Calculated properties

Si5C (space group P2/m)
functional: GGA-PBEsol
density of states within about 0.4 eV of the Fermi energy: 0.144 states/eV per atom

AuYSi (space group P31m), Li_Au defect, 1 out of 9
functional: r²SCAN+SOC
energy of substitution: 0.26 eV

AgNiLaSi2 (space group P4/nmm), (100) facet, 6.3 Å thin film
functional: r²SCAN
WF: 3.87 eV

Mg3BN3 (space group P63/mmc), Mo_Mg defect (4-fold site), 1 out of 24
functional: optB86b-vdW
cell spin magnetic moment: 2 μ_B
maximum atom-resolved spin moment: 1.161 μ_B

Ta5Nb3N12 (space group Pm)
functional: r²SCAN
average nearest-neighbor distance around Ta (CN = 7): 2.162 Å
average nearest-neighbor distance around Nb (CN = 7): 2.201 Å

BaLiSb (space group P63/mmc), V_Sb^0 defect, calculated in a cell of 24 atoms
functional: LDA
theoretical widest gap in the density of states around E_F: 0.240 eV
theoretical gap between the highest occupied and lowest unoccupied levels: 0.000 eV

Re2Mo3S10 (space group Cm), nanosheet, N = 2 layers
functional: r²SCAN+D3(BJ)
mean nearest-neighbour (NN) spacing: 2.381 Å
geometric thickness (center to center of the outermost atoms): 9.352 Å
avg. interlayer spacing: 6.140 Å

Ni8Ta5 (space group R-3m), (10-11) facet, 8.1 Å thin film
functional: HSE
WF: 4.57 eV